Computed values

We ran r2SCAN+rVV10 on an O DB (two Al backbonds) + H near the a-Al2O3/ML-WSe2 interface (within non-crystalline Al2O3, 1.3 Å from interface no. 1) (remark: one site in one model; the defect moves or rebonds away from this site; a lower structure may be missing; not checked against measurements) and found that its energy to remove the bound H as a free atom, with EF at the VBM of monolayer WSe2 is 3.49 eV, its E_bind (free H atom reference, >0 = bound), EF at midgap of single-layer WSe2 is 2.79 eV and its H binding energy vs. the free atom, positive when bound, EF at the 1L-WSe2 CBM is 2.08 eV.
When O on N's site with added H near the interface of Al2O3 on GaN(0001) (4.1 Å into the GaN from interface 1, the Ga face, (0001), of GaN against Al2O3) is calculated with r2SCAN (remark: one site in one model; the passivant doesn't stay bonded at the defect; its depth differs with its charge; not checked against measurements), the H binding energy Eb (free-atom reference, EF at the GaN VBM, positive = bound) is 2.91 eV and the BE w.r.t. free H atom (positive = bound, midgap EF in GaN) is 1.73 eV.
We ran HSE06 on a Si dangling bond (backed by two Si and one O) with added H near the interface of SiO2 on Si0.75Ge0.25(001) strained to Si (d_int = 0.8 Å (in Si0.75Ge0.25, from interface #2)) (remark: one site in one model; a lower structure may be missing; this method missed its lab check) and found that its hydrogen binding energy (positive when bound, relative to the free atom) for a charge-conserving reaction at q = 0 is 3.33 eV, its H binding energy Eb (free-atom reference, EF at the Si0.75Ge0.25 VBM, positive = bound) is 3.02 eV, its BE w.r.t. free H atom (positive = bound, midgap EF in Si0.75Ge0.25) is 3.33 eV and its energy cost of removing the bound H as a free atom with EF at the conduction band edge of Si0.75Ge0.25 is 3.33 eV.
We ran HISS on N on Si's site with added H near the interface of Si4O5N2 on Si(001) (3.9 Å into the Si from interface 1) (remark: one site in one model; not checked against measurements) and found that its hydrogen binding energy (positive when bound, relative to the free atom) for a charge-conserving reaction at q = 0 is 3.28 eV, its binding energy relative to an isolated H atom with the Fermi level at the Si valence band maximum (positive = bound) is 2.99 eV, its BE relative to gas-phase atomic H (EF = (EC + EV)/2 of Si, positive = favorable binding) is 3.28 eV and its hydrogen binding energy referenced to the free atom for a Fermi level at the silicon conduction band edge (positive when bound) is 3.11 eV.
When substitutional nitrogen (N_O) with additional hydrogen near the a-Al2O3/a-InGa3Zn2O8 heterointerface (within non-crystalline InGa3Zn2O8, 2.5 Å from interface no. 1) is calculated with HSE06 (remark: one site in one model; includes a wider rearrangement of the stack; an unsure charge correction; the passivant doesn't stay bonded at the defect; not checked against measurements), the hydrogen binding energy (positive when bound, relative to the free atom) for a charge-conserving reaction at q = +5 is 3.48 eV, the hydrogen binding energy (positive when bound, relative to the free atom) for a charge-conserving reaction at q = +4 is 4.14 eV, the hydrogen binding energy (positive when bound, relative to the free atom) for a charge-conserving reaction at q = +3 is 4.06 eV, the hydrogen binding energy (positive when bound, relative to the free atom) for a charge-conserving reaction at q = +2 is 3.58 eV, the binding energy of H relative to a free H atom (positive if bound), Fermi level at the VBM of amorphous InGa3Zn2O8 is 5.63 eV and the energy gain on capture of a free H atom (positive if bound), Fermi level at the centre of the a-InGa3Zn2O8 gap is 4.20 eV.
We ran HSE06 on substitutional nitrogen (N_O) with additional hydrogen near the a-SiO2/a-InGaZnO4 heterointerface (within non-crystalline InGaZnO4, 1.3 Å from interface no. 1) (remark: one site in one model; includes a wider rearrangement of the stack; an unsure charge correction; the passivant doesn't stay bonded at the defect; not checked against measurements) and found that its hydrogen binding energy (positive when bound, relative to the free atom) for a charge-conserving reaction at q = +5 is 3.21 eV, its hydrogen binding energy (positive when bound, relative to the free atom) for a charge-conserving reaction at q = +4 is 3.11 eV, its binding energy of H relative to a free H atom (positive if bound), Fermi level at the VBM of amorphous InGaZnO4 is 5.72 eV and its energy gain on capture of a free H atom (positive if bound), Fermi level at the centre of the a-InGaZnO4 gap is 4.41 eV.
We ran r2SCAN on Al on Ga's site with added H near the interface of amorphous Al2O3 on β-Ga2O3(-201) (β-Ga2O3, 0.5 Å from interface 1) (remark: one site in one model; not checked against measurements) and found that its binding energy (positive if bound) relative to a free H atom (Fermi level at the VBM of β-Ga2O3) is 4.64 eV, its binding energy (positive if bound) relative to a free H atom (Fermi level at mid-gap of β-Ga2O3) is 3.13 eV and its binding energy (positive if bound) relative to a free H atom (Fermi level at the CBM of β-Ga2O3) is 1.62 eV.
We ran HSE06 on F on N's site with added H near the interface of SiO2 on the polar faces of GaN (d = 3.2 Å into GaN, interface 1: Ga-polar GaN(0001)/SiO2) (remark: one site in one model; its depth differs with its charge; not checked against measurements) and found that its hydrogen binding energy (positive when bound, relative to the free atom) for a charge-conserving reaction at q = +2 is 0.20 eV and its hydrogen binding energy (positive when bound, relative to the free atom) for a charge-conserving reaction at q = +1 is 2.72 eV.
We ran HSE06 on the B_Si–H complex near the Si(001)/Si3N4 interface (located in Si, interface 1 at a distance of 3.8 Å) (remark: one site in one model; not checked against measurements) and found that its binding energy relative to an isolated H atom with the Fermi level at the Si valence band maximum (positive = bound) is 2.88 eV, its BE relative to gas-phase atomic H (EF = (EC + EV)/2 of Si, positive = favorable binding) is 2.32 eV and its hydrogen binding energy referenced to the free atom for a Fermi level at the silicon conduction band edge (positive when bound) is 1.76 eV.
When an O vacancy with added H near the interface of orthorhombic Hf0.5Zr0.5O2(100) on amorphous SiO2 (5.7 Å into the amorphous SiO2 from interface 1) is calculated with HISS (remark: one site in one model; not checked against measurements), the hydrogen binding energy (positive when bound, relative to the free atom) for a charge-conserving reaction at q = 0 is 1.88 eV and the binding energy (positive if bound) relative to a free H atom (Fermi level at the CBM of orthorhombic Hf0.5Zr0.5O2) is 2.28 eV.
When the C_Si–H complex near the interface between SiO2 and the polar faces of 4H-SiC (at a depth of 1.4 Å in 4H-SiC, measured from interface 2 between its C face (000-1) and SiO2) is calculated with r2SCAN (remark: one site in one model; includes a wider rearrangement of the stack; its depth differs with its charge; not checked against measurements), the hydrogen binding energy (positive when bound, relative to the free atom) for a charge-conserving reaction at q = +2 is 1.77 eV.
When oxygen vacancy with incorporated hydrogen near the interface between amorphous HfO2 and the amorphous Al2O3 beneath it (within non-crystalline Al2O3, 0.1 Å from interface no. 1) is calculated with HISS (remark: one site in one model; a lower structure may be missing; the passivant doesn't stay bonded at the defect; not checked against measurements), the hydrogen binding energy (positive when bound, relative to the free atom) for a charge-conserving reaction at q = +2 is 0.64 eV.
When the H-decorated V_N near the interface of h-BN on 1L MoS2 (1.8 Å into the h-BN from interface 1) is calculated with HISS (remark: one site in one model; includes a wider rearrangement of the stack; not checked against measurements), the energy to remove the bound H as a free atom, with EF at the VBM of monolayer MoS2 is 3.14 eV and the E_bind (free H atom reference, >0 = bound), EF at midgap of single-layer MoS2 is 2.07 eV.
When substitutional nitrogen (N_O) with additional hydrogen near the a-HfO2/a-In2O3 heterointerface (within non-crystalline In2O3, 5.5 Å from interface no. 1) is calculated with r2SCAN (remark: one site in one model; includes a wider rearrangement of the stack; an unsure charge correction; the passivant doesn't stay bonded at the defect; a nearby site is lower; a lower state of another sort isn't counted; not checked against measurements), the hydrogen binding energy (positive when bound, relative to the free atom) for a charge-conserving reaction at q = +5 is 2.32 eV.
We ran HISS on C on O's site with added H near the interface of amorphous Al2O3 on amorphous InGaZn4O7 (6.6 Å into the amorphous InGaZn4O7 from interface 1) (remark: one site in one model; includes a wider rearrangement of the stack; an unsure charge correction; not checked against measurements) and found that its hydrogen binding energy (positive when bound, relative to the free atom) for a charge-conserving reaction at q = +4 is 1.77 eV.
We ran r2SCAN on the P_Si–H complex near the Si(001)/Si2N2O interface (located in Si, interface 1 at a distance of 3.5 Å) (remark: one site in one model; includes a wider rearrangement of the stack; an unsure charge correction; not checked against measurements) and found that its hydrogen binding energy (positive when bound, relative to the free atom) for a charge-conserving reaction at q = +1 is 2.96 eV, its binding energy relative to an isolated H atom with the Fermi level at the Si valence band maximum (positive = bound) is 3.38 eV, its BE relative to gas-phase atomic H (EF = (EC + EV)/2 of Si, positive = favorable binding) is 3.00 eV and its hydrogen binding energy referenced to the free atom for a Fermi level at the silicon conduction band edge (positive when bound) is 2.96 eV.